[MACE-MPA-0 (machine-learned potential)] TiHfTaGe₆ (P2, no. 3): minimum optical phonon frequency ω_min at the Γ point (imaginary modes negative) = 95.23 cm-1
[WC] ScAlN2 (Pmc21), +0.75% uniaxial strain along [010]: computed bandgap energy = 1.5 eV
[PET-OMAD-S (machine-learned potential)] MgSiO₃ post-perovskite (Cmcm, no. 63): Tr(κ_L)/3 at 300 K = 17.47 W/(m K), average κ_L at 300 K (isotopically pure) = 17.75 W/(m K); vs expt.: MgSiO3 (enstatite, Pbca): thermal conductivity = 4.34 W/(m K) (293 K)
[PET-OMAD-S (machine-learned potential)] Mg₂BeHgZn₂TeS₅ (P1, no. 1): average volume per atom = 22 Å³ per atom
[PBEsol] PbSnSSe (R3m, no. 160), biaxially strained by -3% in the (0001) plane: average volume per atom = 25 Å³ per atom
[HISS] AgCu₂GaO₄ (I4̄2m, no. 121): average volume per atom = 12 Å³ per atom
[WC] LaTi₂Ir₂ (I4/mmm, no. 139): density of states within about 0.2 eV of the Fermi energy = 0.955 states/eV per atom
[SevenNet-0 (machine-learned potential)] La6As3P (Cm), +1% uniaxial strain along [100]: energy difference ΔE with respect to the unstrained lattice = 0.290 meV per atom, uniaxial stress σ (positive in tension) = 0.295 GPa
[sX-LDA] hexagonal La2O3 (P-3m1), +3.6% shear strain between [1-100] and [0001]: computed minimum direct band gap = 5.100 eV; vs expt.: La2O3 (C-form, Ia-3): optical gap = 5.6 eV (film, onset of strong absorption, UV absorption edge)
[rVV10] NbSe₂IBr (P1̄, no. 2): G_H = 13.29 GPa, VRH-averaged elastic modulus E = 34.18 GPa, Poisson's ratio (Hill) = 0.285
[PBEsol] RuPd5 (P-62m), -1.5% uniaxial strain along [11-20] (remark: doubtful: the average over energy may be far from the value at the Fermi level itself, and can even change the other way): density of states within about 0.2 eV of the Fermi energy = 1.849 states/eV per atom
[MS-B86bl] WRuIr₂ (P4/mmm, no. 123): density of states within about 0.2 eV of the Fermi energy = 0.461 states/eV per atom, mean magnitude of the group velocity on the Fermi surface = 5.604 10⁵ m/s